Calculations on Mg2CdO3 (P-3m1, trigonal) (4 GPa) with hybrid DFT (HSE06) yield a calculated smallest valence-to-conduction band gap at the same k-point of 3.938 eV.
With DFT (PBEsol), we obtain for Y2Pd4SnSi3 (Amm2) a min. optical phonon freq. at Γ (imag. as negative) of 72.15 cm⁻¹.
Calculations on ruthenium monosilicide (RuSi) (Pnma, orthorhombic) with HISS yield a volume of 13 Å³/atom.
With MACE-MPA-0 (machine-learned potential), we obtain for Na2ScO6I (R-3, rhombohedral) a volume of 12 Å³/atom.
Calculations on BaMg4GeSi2 (P4/mmm, tetragonal) with PET-OMat-S (machine-learned potential) yield an incompressibility of 49 GPa.
Calculations on HfRhSi2 (Pmn21) with hybrid DFT (HSE06) yield a formation enthalpy of -0.8 eV/atom.
Calculations on orthorhombic beryllium silicon nitride (under biaxial strain of -1.6% in the (001) plane) with DFT (r2SCAN) yield an εs of 8.
Calculations on Cs2KCuF6 (Fm-3m, cubic) (under biaxial strain of -1.6% in the (111) plane) with r2SCAN+rVV10 yield a volume of 17 Å³/atom.